At the r²SCAN+U shifted to the HSE06 gap level, Ca2VWO6 (I4/m) shows a refractive index perpendicular to the c axis at 589 nm of 2.84 and a refractive index n_c at 589 nm of 5.60. At the DFT (r2SCAN) level, Ba2Pt6ZnB (R-3m) shows an EFG tensor eigenvalue V_zz for B of 0.05 ×10²¹ V/m². According to r²SCAN shifted to the HSE06 gap, ZnIrTeO6 (P-31c) has a direct absorption coefficient at 589 nm of 33 per μm. According to r²SCAN+SOC, KMnSnI5 (C2/c) has a local orbital moment on Mn with [1 0 0.24] as the spin quantisation axis of 0.030 μB and a μ_orb of Mn (spins ∥ b) of 0.029 μB. According to r²SCAN with HSE06 band edges, Al on Hf's site in Hf3GeO8 (P-43m) (in the growth that favours it most) has a formation energy with the Fermi level at midgap of 0.90 eV. According to r²SCAN+SOC, Ca2Mn2Si2C (I4/mmm) has a magnetic anisotropy energy density of 0.010 MJ/m³ and an E_MCA of 0.0038 meV per magnetic atom. According to DFT (r2SCAN), AuInO2 (P6_3/mmc) has an EFG tensor eigenvalue V_zz for Au of -28.4 ×10²¹ V/m², an Au quadrupolar asymmetry parameter η_Q of 0.00, a magnitude of the Au quadrupole coupling constant of 376 MHz and a highest zero-field quadrupole resonance frequency of the Au nuclei of 188 MHz. At the r²SCAN with HSE06's shift level, amorphous Sb12Te78S10 shows a calculated Tauc band gap of 0.824 eV and a refractive index at a wavelength of 1550 nm of 4.035. According to hybrid DFT (HSE06), Yb2SnTaO6 (C2/m) has a max. abs. magnetic moment per Yb atom (within atomic spheres) of 0.76 μB. At the r²SCAN+SOC level, RhSi3P3 (P2_1) shows a n_i(600 K) of 2.5e+14 cm^-3. According to r²SCAN+SOC, conduction electrons in Cu2P7 (C2/m) (remark: The undoped crystal's own electrons and holes change the coefficient by 10 μV/K or more up to 10¹⁹ per cm³ at 900 K, and the second set's often at heavier doping and lower temperature too. Those values hang on the gap, and on giving electrons and holes the same relaxation time. r2SCAN usually makes a gap too narrow) has a (PF/τ)_max (900 K) of 33 ×10¹⁰ W/(m K² s). At the DFT (r2SCAN) level, the Mössbauer signal from 193Ir nuclei in La8RhIrPt2 (P2/m) shows an Ir quadrupole splitting of 4.32 mm/s, an EFG tensor eigenvalue V_zz for Ir of 25.9 ×10²¹ V/m² and an Ir quadrupolar asymmetry parameter η_Q of 0.71. According to r²SCAN+SOC, Ba4Bi2N (I4/mmm) has a magnetic anisotropy energy density of 0.080 MJ/m³ and an E_MCA of 0.13 meV per magnetic atom. According to r²SCAN+rVV10, Ba4PtCuZn2 (Amm2) has a worst-axis ρ_0λ of 66.3 ×10⁻¹⁶ Ω m². According to DFT (r2SCAN), Pd5Au2Al (I4/mmm) has an EFG tensor eigenvalue V_zz for Au of 2.26 ×10²¹ V/m², an Au quadrupolar asymmetry parameter η_Q of 0.00, a magnitude of the Au quadrupole coupling constant of 29.9 MHz and a highest zero-field quadrupole resonance frequency of the Au nuclei of 14.9 MHz. At the DFT (r2SCAN) level, Na2PtIr2S6 (C2/m) shows an EFG tensor eigenvalue V_zz for Ir of 11.0 ×10²¹ V/m² and an Ir quadrupolar asymmetry parameter η_Q of 0.20.